Simulation summary

* CrFeMnLaN4 [#145]: r²SCAN density 5.78 g/cm³, energy above competing phases 130 meV/atom, cohesive energy 5.05 eV/atom, states at Fermi level 0.29 per eV per atom
* YSbSe4 [#62]: r²SCAN+rVV10 density 5.54 g/cm³, energy above competing phases 16 meV/atom, cohesive energy 4.02 eV/atom
* SrGeO2 [#2]: r²SCAN density 4.88 g/cm³, energy above competing phases 82 meV/atom, cohesive energy 5.16 eV/atom, states at Fermi level 0.00 per eV per atom
* GeO [P21/c]: r²SCAN+rVV10 density 4.82 g/cm³, energy above competing phases 155 meV/atom, cohesive energy 4.73 eV/atom
* Cr4SeS5 [P1]: r²SCAN+rVV10 density 4.27 g/cm³, energy above competing phases 4 meV/atom, cohesive energy 4.32 eV/atom
* PtPd2Co2Fe [#38]: r²SCAN density 12.01 g/cm³, energy above competing phases 83 meV/atom, cohesive energy 4.75 eV/atom, states at Fermi level 0.41 per eV per atom
* SnCuRu2 [#143]: r²SCAN density 10.68 g/cm³, energy above competing phases 87 meV/atom, states at Fermi level 0.45 per eV per atom
* CdRu3W3 [#164]: r²SCAN density 14.86 g/cm³, energy above competing phases 190 meV/atom, cohesive energy 6.11 eV/atom, states at Fermi level 0.74 per eV per atom
* Cu2TaSrAs3 [#12]: r²SCAN density 6.51 g/cm³, energy above competing phases 73 meV/atom, cohesive energy 4.30 eV/atom
* WBaC2 [#1]: r²SCAN+rVV10 density 7.62 g/cm³, energy above competing phases 193 meV/atom, cohesive energy 6.48 eV/atom, states at Fermi level 0.43 per eV per atom
* SnTi2O5 [#12]: r²SCAN+rVV10 density 4.68 g/cm³, energy above competing phases 46 meV/atom, cohesive energy 6.30 eV/atom
* IrAl2O5 [#15]: r²SCAN density 7.31 g/cm³, energy above competing phases 70 meV/atom, cohesive energy 5.92 eV/atom, states at Fermi level 0.18 per eV per atom